Task: estimate the PBEsol on HSE06 geometries result for the Cl-F pair (Cl_O–F_O) in α-Al₂O₃ [R3̄c, No. 167] (charge -1, spin 1/2, about C1 symmetry, nucleus: F with 3 Al at 1.80 to 2.03 Å and 1 O at 2.06 Å, part of the defect, 1.8 Å from the atom with the most spin) (remark: this charge is never the stable one).
Answer: ∫(ρ↑ − ρ↓) dV over the atom's Voronoi cell 0.049 electrons

Task: estimate the r²SCAN on HSE06 geometries result for the Y-Y pair (Y_Zr–Y_Zr) in monoclinic ZrO₂ [P2₁/c, No. 14] (charge -1, spin 1/2, about C1 symmetry, nucleus: Y with 7 O at 2.18 to 2.34 Å, part of the defect, 2.34 Å from the atom with the most spin) (remark: this charge is never the stable one).
Answer: ∫(ρ↑ − ρ↓) dV over the atom's Voronoi cell -0.006 electrons

Q: What does DD-PBE0 on HSE06 geometries give for Rh on Hf's site in monoclinic HfO2 [P21/c] (charge 0, spin 1/2, about C1 symmetry, nucleus: Hf with 7 O at 2.04 to 2.25 Å, 3.85 Å from the atom with the most spin)?
A: The ∫(ρ↑ − ρ↓) dV over the atom's Voronoi cell is 0.004 electrons.

Task: estimate the DD-PBE0 on HSE06 geometries result for Pd on Ti's site in rutile TiO2 [P42/mnm] (charge +1, spin 1/2, about C1 symmetry, nucleus: Pd with 6 O at 1.94 to 1.98 Å, part of the defect, 1.94 Å from the atom with the most spin) (remark: a lower, rearranged state exists).
Answer: ∫(ρ↑ − ρ↓) dV over the atom's Voronoi cell 0.117 electrons